O on C's site near the interface of nitrided SiO2 on the polar faces of 4H-SiC (3.3 Å into the 4H-SiC from interface 1, the Si face, (0001), of 4H-SiC against nitrided SiO2) was studied in HSE06 hybrid DFT (remark: one site in one model; shallow levels aren't counted), where its stable charge with the Fermi level at the VBM of 4H-SiC equals 2 e and its stable charge with the Fermi level at the CBM of 4H-SiC equals 0.00 e.